{"formula": "In7As4Sb3", "sg": "R3", "xc": "LDA", "remark": "doubtful: it includes the strain energy of another functional's geometry", "ΔHf [eV per atom]": -0.1}
{"formula": "scandium sulfide Sc3S4", "sg": "Cmmm", "xc": "WC", "ΔHf [eV per atom]": -2.2}
{"formula": "Co2Cu5Al5", "sg": "P3m1", "xc": "r2SCAN", "ΔHf [eV per atom]": -0.1}
{"formula": "Ir2MgRu2Sc3Zn4", "sg": "Cm", "xc": "r2SCAN", "ΔHf [eV per atom]": -0.5}
{"formula": "niobium telluride NbTe4", "sg": "P4/mcc", "xc": "r²SCAN+SOC", "ΔHf [eV per atom]": -0.4}
{"formula": "Ba3STeSe", "sg": "P2/m", "xc": "r2SCAN", "ΔHf [eV per atom]": -2.3}
{"formula": "ordered In0.5Ga0.5Al2NP2", "sg": "Cm", "xc": "MACE-MPA-0 (machine-learned potential)", "ΔHf [eV per atom]": -0.6}
{"formula": "Mg6CdZnO8", "sg": "C2/m", "xc": "PBEsol", "ΔHf [eV per atom]": -2.3}
{"formula": "BC3Co8", "sg": "C2/m", "xc": "MACE-MPA-0 (machine-learned potential)", "ΔHf [eV per atom]": 0.1}
{"formula": "TaMo6", "sg": "I4/mmm", "xc": "r2SCAN", "ΔHf [eV per atom]": -0.1}
{"formula": "Zn2In3", "sg": "P4/mbm", "xc": "PET-OMat-S (machine-learned potential)", "ΔHf [eV per atom]": 0.1}
{"formula": "lanthanum copper silicide La2CuSi", "sg": "R3m", "xc": "PBEsol", "ΔHf [eV per atom]": -0.4}
{"formula": "ordered PtS0.75Se0.75Te0.5", "sg": "Cm", "xc": "r²SCAN+SOC", "remark": "doubtful: it includes the strain energy of another functional's geometry", "ΔHf [eV per atom]": -0.4}
{"formula": "Zr5CdPb3 intermetallic", "sg": "P6_3/mcm", "xc": "HSE06", "remark": "doubtful: it includes the strain energy of another functional's geometry", "ΔHf [eV per atom]": -0.3}
{"formula": "ordered Sc2PSe0.75S0.25", "sg": "Fmm2", "xc": "PET-OMAD-S (machine-learned potential)", "ΔHf [eV per atom]": -1.7}
{"formula": "hafnium tungsten silicide HfWSi", "sg": "Pnma", "xc": "PBEsol", "ΔHf [eV per atom]": -0.7}
{"formula": "BaSr2Cu intermetallic", "sg": "R-3m", "xc": "MS1", "remark": "doubtful: it includes the strain energy of another functional's geometry", "ΔHf [eV per atom]": 0.1}
{"formula": "AgCl6Te", "sg": "Fm-3m", "xc": "PET-MAD-S 1.6 (machine-learned potential)", "ΔHf [eV per atom]": -0.6}
{"formula": "Sr2Pd4As3", "sg": "I-4m2", "xc": "HSE06", "remark": "doubtful: it includes the strain energy of another functional's geometry", "ΔHf [eV per atom]": -1.0}
{"formula": "Tl2Cu2SnSe4", "sg": "Fmm2", "xc": "r2SCAN", "ΔHf [eV per atom]": -0.4}
{"formula": "Ca2LaY", "sg": "P4mm", "xc": "PBEsol", "ΔHf [eV per atom]": 0.0}
{"formula": "ordered ZrI0.5Cl0.5Br2", "sg": "Amm2", "xc": "r²SCAN+rVV10", "remark": "doubtful: it includes the strain energy of another functional's geometry", "ΔHf [eV per atom]": -1.8}
{"formula": "CsLiCd3O4", "sg": "Cm", "xc": "HSE06", "remark": "doubtful: it includes the strain energy of another functional's geometry", "ΔHf [eV per atom]": -1.2}
{"formula": "Ti5MoSi2", "sg": "P-4m2", "xc": "r2SCAN", "ΔHf [eV per atom]": -0.5}
{"formula": "AgNbSeS2", "sg": "Cmc21", "xc": "PBEsol", "ΔHf [eV per atom]": -0.7}
{"formula": "ordered Hf0.5Zr1.5TaWSi2", "sg": "Pm", "xc": "MACE-MPA-0 (machine-learned potential)", "ΔHf [eV per atom]": -0.7}
{"formula": "Hf2Ni3", "sg": "Cmce", "xc": "r²SCAN+rVV10", "ΔHf [eV per atom]": -0.4}
{"formula": "ZrTi2N4", "sg": "Cmcm", "xc": "HSE06", "ΔHf [eV per atom]": -1.6}
{"formula": "Mg8Ga2SnPb intermetallic", "sg": "I4/mmm", "xc": "r2SCAN", "ΔHf [eV per atom]": -0.2}
{"formula": "NpAl4 intermetallic", "sg": "Imma", "xc": "PBEsol", "remark": "not the ground state", "ΔHf [eV per atom]": 0.0}
{"formula": "Mg5Pt3", "sg": "I4/mcm", "xc": "HSE06", "remark": "doubtful: it includes the strain energy of another functional's geometry", "ΔHf [eV per atom]": -0.8}
{"formula": "CoGe3Ni2PdZr2", "sg": "Amm2", "xc": "rSCAN", "remark": "doubtful: it includes the strain energy of another functional's geometry", "ΔHf [eV per atom]": -0.6}